Computed values

1. Sn4Pb4C5Ge3 (P3m1): rev-vdW-DF2 formation energy 0.9 eV per atom
2. Sn₃C₂Ge (P3m1, No. 156): revTPSS (remark: doubtful: it includes the strain energy of another functional's geometry) formation energy 0.6 eV per atom
3. Au₂Co₇Sn₃ (P3m1, No. 156): WC (remark: doubtful: it includes the strain energy of another functional's geometry) formation energy 0.2 eV per atom
4. InBNP (Cm, No. 8): PBE+D3(BJ) formation energy 0.3 eV per atom
5. Pr₂TiCoO₆ (Fm3̄m, No. 225): PBEsol formation energy -2.8 eV per atom
6. MgZnF₄ (Cmmm, No. 65): PBE+D3 formation energy -2.9 eV per atom
7. CTe₃O (Cm, No. 8): PBE (remark: doubtful: it includes the strain energy of another functional's geometry) formation energy 0.5 eV per atom
8. FeCo2Pd (C2/m): PET-OMat-S (machine-learned potential) formation energy 0.1 eV per atom